First-principles data

formula; symmetry; system; theory; N–Si bond length at the defect [angstrom]
hafnium silicate; I4₁/amd, tetragonal; nearest-neighbor Y(Hf)–N(O) pair, charge 0, Cs symmetry; PBEsol at r2SCAN's lattice; 1.743